With scalar-relativistic r2SCAN, we obtain for a single gas-phase pair of neutral P and Ge atoms (lowest state found, classical two-body scattering using the repulsive portion of V(R), COM collision energy) (remark: not checked against measurements) a transport cross section at 100 eV of 3.25 Å², a transport cross section at 300 eV of 1.89 Å², a transport cross section at 1000 eV of 0.975 Å² and a transport cross section at 3000 eV of 0.456 Å².
With ωB97M-V//PBE0-D3(BJ), we obtain for the gas-phase reaction Mg(acac)2(OMe2) → Mg(acac)2 + Me2O (acac: acetylacetonato) (remark: not checked against measurements) a ΔH_diss(298 K) of the bond of 45.2 kJ mol⁻¹, a free energy change ΔG for the reaction at 298 K, 1 bar of 2 kJ mol⁻¹, a free energy change ΔG for the reaction at 500 K, 1 bar of -29 kJ mol⁻¹ and a free energy change ΔG for the reaction at 700 K, 1 bar of -60 kJ mol⁻¹.
With harmonic transition-state theory on optB88-vdW//rev-vdW-DF2, we obtain for the reaction Ir(cyclo[C(CH2)CHCHCHCH])(cod)* → Ir(cod)* + cyclo[C(CH2)CHCHCHCH]* on Ir(211) (cod: 1,5-cyclooctadiene) (remark: the same calculation in rev-vdW-DF2 missed its lab check on barriers) a base-10 logarithm of the forward reaction rate constant in s⁻¹ at 200 °C of 9.7, a base-10 logarithm of the forward reaction rate constant in s⁻¹ at 300 °C of 10.3, a base-10 logarithm of the forward reaction rate constant in s⁻¹ at 400 °C of 10.8 and a log10 of the reverse reaction rate per site in s⁻¹ at unit coverages and 300 °C of -0.7.
With RPBE//rev-vdW-DF2, we obtain for H₂O on O-precovered Ru(10-15) (13.3 O/nm²) (1.35 nm² of surface per periodic cell) (remark: the same calculation in rev-vdW-DF2 missed its lab check on clean surfaces; the layer rearranges into a higher form than its reference, and a lower one may exist; the search may have missed a lower arrangement of the layer) an adsorption energy, with more negative values meaning stronger binding of 0.16 eV and a change in adsorbate binding energy from the clean surface (positive = weakened, negative = strengthened) of 0.57 eV.
Calculations on the gas-phase dissociation ReOF⁻ → ReF⁻ + O with ωB97M-V//ωB97X-D3(BJ) (remark: not checked against measurements) yield a dissociation energy D_0 of 7.52 eV.
Calculations on wurtzite Zn0.67Mg0.33O with uncompensated vacancies on 2.08% of the O sites (stress-free, one quasi-random Zn32Mg16O47 cell) with r2SCAN+rVV10 yield an average effective coordination number of Zn of 3.9, a mean bond length around Zn of 1.972 angstrom, an average effective coordination number of Mg of 4.0, a mean bond length around Mg of 1.959 angstrom, an average effective coordination number of O of 4.0 and a mean bond length around O of 1.967 angstrom.
With HSE06 on r2SCAN geometries, we obtain for an O atom (bonded to 4 In; 2.73 Å from the defect) at interstitial H (charge -1; as a hydroxyl; nearest metals Ga at 2.6 Å, In at 2.6 Å, Ga at 2.6 Å, In at 2.7 Å and Ga at 3.1 Å) in amorphous In-Ga-Zn-O (In:Ga:Zn = 2:2:1) (remark: such values missed their lab check; a learned potential made the glass; it may ionize in a larger cell; metals trap two of the electrons, and in HSE06 such forms are almost never as stable as charge +1) a ¹⁷O quadrupole coupling constant (C_Q) of -2.39 MHz.
With PBEsol + Boltzmann transport with a constant relaxation time, we obtain for SrTl₂ (#194) (crystal structure from r2SCAN) (remark: the same calculation in r2SCAN missed its lab check on Hall coefficients for a constant mean free path) a low-field Hall coefficient R0 for H ∥ a at T = 295 K of -23.9 ×10⁻¹⁰ m³/C, a low-field ordinary RH (295 K, H ∥ c) of -18.0 ×10⁻¹⁰ m³/C and an ordinary RH at 295 K (low-field limit, directional average, negative if electron-like) of -21.9 ×10⁻¹⁰ m³/C.
Calculations on interfacial Ni in the Cu(111)/Ti-TiN(111) coincidence interface (Ti-terminated TiN) (solute coverage 1 atom per 0.66 nm², 4:3 coincidence cell, 30° rotation, TiN strained -2.4% and -2.4%) with r²SCAN (remark: not checked against measurements; an idealized interface, with no sites tried inside the TiN; the conductor would break within itself first) yield a free-surface segregation energy of a solute from a substitutional site in bulk Cu to the Cu fracture surface (negative if bound) of 0.03 eV.
With ωB97X-D3(BJ), we obtain for the MoOF₄···HOSiH₂OSiH₂OH reactant complex on the gas-phase pathway to MoO(OSiH₂OSiH₂OH)F₃ + HF (singlet; path: proton relay through the neighboring OH; second reactant: a molecular model of a pair of neighbouring silanols; surface modeled: silica) a H-F Mayer bond order (bond formed by the reaction) of 0.03, a d(H–O) for the bond formed by the reaction of 2.53 angstrom and a H-O Mayer bond order (bond formed by the reaction) of 0.03.
With PW6B95-D3(BJ)//ωB97X-D3(BJ), we obtain for the gas-phase addition pathway from MoO₂Cl₂ + BCl₃ to MoO(BCl₂O)Cl₃ (remark: not checked against measurements) an enthalpy change from reactants to products at 298 K of -50.4 kJ mol⁻¹.
With a mean-field microkinetic model on optB88-vdW//rev-vdW-DF2 (worse than guessing on published processes), we obtain for thermal ALD of CoAl on Al/Co-terminated CoAl(110) from CoCp2, then Al(CH3)2Cl, then H2 (doses: 10 Pa for 2 s then 100 Pa for 10 s then 100 Pa for 10 s, with 5 s purges) (remark: this model missed its lab check; the model has no sink for the precursor's carbon, so any that stays limits growth; no growth of CoAl, with solid C favoured; that may be false, as this functional puts deposition too far uphill; not yet steady) a net Al growth per cycle at 100 °C of 0.0058 atoms/nm², a net Co growth per cycle at 100 °C of 0.0058 atoms/nm², a net Al growth per cycle at 300 °C of 0.00 atoms/nm² and a net Co growth per cycle at 300 °C of 0.00 atoms/nm².
With RPBE//rev-vdW-DF2, we obtain for an adlayer of atomic Si on Si-terminated ZrSi2(021) (axes c < a < b) (0.92 nm² of surface per periodic cell) (remark: not checked against measurements) a mean energy of formation per adsorbate from SiH₄(g) and H₂(g) at 1.1 per nm² of -0.23 eV, a mean energy of formation per adsorbate from SiH₄(g) and H₂(g) at 6.6 per nm² of -0.17 eV, a mean energy of formation per adsorbate from SiH₄(g) and H₂(g) at 10.9 per nm² of -0.02 eV, a mean energy of formation per adsorbate from SiH₄(g) and H₂(g) at 15.3 per nm² of 0.05 eV, a mean energy of formation per adsorbate from SiH₄(g) and H₂(g) at 16.4 per nm² of 0.04 eV and a mean energy of formation per adsorbate from SiH₄(g) and H₂(g) at 17.5 per nm² of 0.17 eV.
Calculations on atomic C adsorbed on Si/Ti-terminated Ti5Si3(0001) with RPBE//rev-vdW-DF2 (remark: the same calculation in rev-vdW-DF2 missed its lab check; the program warned about an electronic state) yield an energy of formation from CH₄(g) and H₂(g) of 1.47 eV.
Calculations on P substituting for O (P_O) in MgO (#225) ([defect] = 1×10²⁰ cm⁻³, q = -1, ignoring scattering from mobile carriers) with PBEsol (partly with r2SCAN force constants) + T-matrix and Boltzmann transport (remark: the same calculation in r2SCAN missed its lab check on dopants that give free carriers; the defect's scattering is probably a little low) yield a κph at 300 K for a 20 nm phonon-boundary scattering length of 14.9 W/(m·K), a κph at 300 K for a 100 nm phonon-boundary scattering length of 22.5 W/(m·K) and a κph at 300 K for a 1000 nm phonon-boundary scattering length of 30.2 W/(m·K).
With ωB97M-V/SMD//B3LYP-D4, we obtain for the aqueous cleavage of the Si-Si bond of Si(SiH3)2(OH)-SiH3 (a cluster model of silicon) by HF (1 further explicit water, etchant at 1 mol/L, associative path) (remark: this method missed its lab check) a Gibbs free energy of association of the separated reactants into the reactant complex at 25 °C of 19.7 kJ mol⁻¹, a ΔG at 25 °C from the separated reactants to the first transition state (Si–F bond formation with hydrogen transfer) of 95.4 kJ mol⁻¹, a free-energy difference at 25 °C (first intermediate, an adduct, minus separated reactants) of 61.8 kJ mol⁻¹, a Gibbs energy of the 2nd intermediate with respect to the infinitely separated reactants at 25 °C (bond ruptured, new group attached to the centre) of 125.1 kJ mol⁻¹, a free energy of the H-transfer transition state TS3 relative to the isolated reactants at 25 °C of 137.1 kJ mol⁻¹ and a ΔG of the product complex vs. separated reactants (25 °C) of -90.5 kJ mol⁻¹.